At the DFT-PBE level, K<sub>2</sub>TaNbO<sub>6</sub> (space group #123) shows a min. optical phonon freq. at Γ (imag. as negative) of -203.8 cm-1.

At the DFT-PBEsol level, ScYN<sub>2</sub> (space group #123) shows a min. optical phonon freq. at Γ (imag. as negative) of -147.9 cm-1.

According to GFN1-xTB (tight binding), omega-phase Ti (uniaxial [11-20] strain of +1%) has a min. optical phonon freq. at Γ (imag. as negative) of -43.05 cm-1.

According to PET-OMat-S (machine-learned potential), PtRu<sub>2</sub>GaAl<sub>2</sub> (space group #65) has a min. optical phonon freq. at Γ (imag. as negative) of 95.57 cm-1.

According to SevenNet-0 (machine-learned potential), CdPd<sub>6</sub>Au (space group #123) has a min. optical phonon freq. at Γ (imag. as negative) of 66.86 cm-1.

At the MACE-MPA-0 (machine-learned potential) level, Mo<sub>3</sub>Fe<sub>3</sub>In<sub>2</sub> (space group #166) shows a min. optical phonon freq. at Γ (imag. as negative) of 66.98 cm-1.

According to DFT-PBE, CdSeO4 (space group Cmcm) has a min. optical phonon freq. at Γ (imag. as negative) of 54.84 cm-1.

According to MACE-MPA-0 (machine-learned potential), BeCdZnS<sub>3</sub> (space group #156) has a min. optical phonon freq. at Γ (imag. as negative) of 49.11 cm-1.

At the DFT (LDA) level, Co<sub>2</sub>NiSn<sub>6</sub> (space group #164) shows a min. optical phonon freq. at Γ (imag. as negative) of 67.30 cm-1.

According to DFT-PBE, PtNiCu<sub>2</sub>Al<sub>4</sub> (space group #47) has a min. optical phonon freq. at Γ (imag. as negative) of 79.47 cm-1.

According to SevenNet-l3i5 (machine-learned potential), HfSi<sub>3</sub>N<sub>4</sub> (space group #123) (remark: doubtful: it relaxed to a cell whose proportions differ from the given one's by over 8%) has a min. optical phonon freq. at Γ (imag. as negative) of -428.6 cm-1.

According to PET-OMat-S (machine-learned potential), CuScSe<sub>2</sub> (space group #122) has a min. optical phonon freq. at Γ (imag. as negative) of 49.19 cm-1.

According to r2SCAN+rVV10, AlGaN<sub>2</sub> (space group #156) (ε<sub>biax</sub> = -3% in the (11-20) plane) has a min. optical phonon freq. at Γ (imag. as negative) of 186.9 cm-1.

At the PET-OMat-S (machine-learned potential) level, SrSnO<sub>3</sub> (space group #74) shows a min. optical phonon freq. at Γ (imag. as negative) of 68.12 cm-1.

According to MACE-MPA-0 (machine-learned potential), TaP (space group #187) has a min. optical phonon freq. at Γ (imag. as negative) of 202.8 cm-1.

According to SevenNet-0 (machine-learned potential), KScNb<sub>2</sub>O<sub>6</sub> (space group #38) has a min. optical phonon freq. at Γ (imag. as negative) of -30.38 cm-1.

According to SevenNet-l3i5 (machine-learned potential), Mg<sub>4</sub>Cu<sub>3</sub>O<sub>7</sub> (space group #166) has a min. optical phonon freq. at Γ (imag. as negative) of -207.1 cm-1.

According to DFT-PBE, Al<sub>3</sub>NP<sub>2</sub> (space group #156) has a min. optical phonon freq. at Γ (imag. as negative) of 93.38 cm-1.

At the PET-MAD-S 1.6 (machine-learned potential) level, Ba<sub>2</sub>Ti<sub>2</sub>N<sub>3</sub>F<sub>3</sub> (space group #8) shows a min. optical phonon freq. at Γ (imag. as negative) of 91.59 cm-1.

According to rVV10, SnF<sub>2</sub>Br<sub>2</sub> (space group #65) (ε<sub>biax</sub> = +2.4% in the (010) plane) has a min. optical phonon freq. at Γ (imag. as negative) of 42.06 cm-1.

At the MACE-MPA-0 (machine-learned potential) level, ScAl<sub>2</sub>InO<sub>6</sub> (space group #146) shows a min. optical phonon freq. at Γ (imag. as negative) of 166.3 cm-1.

According to DFT-PBEsol, MgCdS<sub>2</sub> (space group #160) (ε<sub>biax</sub> = +2% in the (0001) plane) has a min. optical phonon freq. at Γ (imag. as negative) of 61.45 cm-1.

According to DFT-r2SCAN, B1 MgS (strained +5.4% in shear between [001] and [110]) has a min. optical phonon freq. at Γ (imag. as negative) of 235.8 cm-1, a relative permittivity ε<sub>r</sub> (electronic contribution, averaged over directions) of 4.910 and a n<sub>∞</sub> (orientational average) of 2.216. Experiment gives unstrained MgS (Fm-3m) a refractive index of 2.268 (at 589 nm, 298 K). Experiment gives unstrained MgS (rock-salt, Fm-3m) an electronic permittivity of 5.11.

At the MACE-MPA-0 (machine-learned potential) level, NdAuCd (space group #194) shows a min. optical phonon freq. at Γ (imag. as negative) of 32.53 cm-1.